Computed values

With HISS, we obtain for the (112̄0) facet of As₂Cd₂KRb (P3̄m1) (4.5 Å thick film) a calculated bandgap of 2.0 eV.

Calculations on an atomically thin sheet of ordered GaSe₀.₅S₀.₅ (R3m) (3 ML) with r²SCAN+D3(BJ) yield a calculated bandgap of 1.9 eV.